Simulation summary

formula, symmetry, method, electronic DOS in a window of about ±0.4 eV centered on the Fermi energy [states/eV per atom]
GaAlNAs, R3m, PBE, 0.150